Computed values

initially bare Cu(111), after adding 9.1 Cl per nm², one impact of a neutral 25 eV Ar atom, incident along the normal, aimed at a point 0.1 Å from the middle of the widest gap between the top atoms, on a line that passes 0.09 Å from Cu 0.5 Å below the top and 1.39 Å from Cu 2.5 Å below the top, slab at 0 K / r2SCAN molecular dynamics (remark: not checked against measurements; one trajectory, not a mean) / kinetic energy of the reflected Ar: 3.41 eV / share of its energy that the reflected Ar keeps: 13.6 % / exit angle of the reflected Ar (from the normal): 0 degrees / scattering angle of the reflected Ar (from its incident direction): 180 degrees
(2×1)-reconstructed Si(100) surface with each dimer atom capped by one H, O atom (in C5H9O2; bonded to C, and to Si of the surface; accepting an H bond from O) of reacted acetylacetone (enol) (turned into C5H9O2 (with H from the slab, on Si)), adsorbate coverage of 0.85 per nm² / r2SCAN ΔSCF on r2SCAN+rVV10 geometries (remark: other products may be lower) / core-level O 1s binding energy (from the vacuum level of the adsorbate-free surface, calibrated to one measured line): 536.33 eV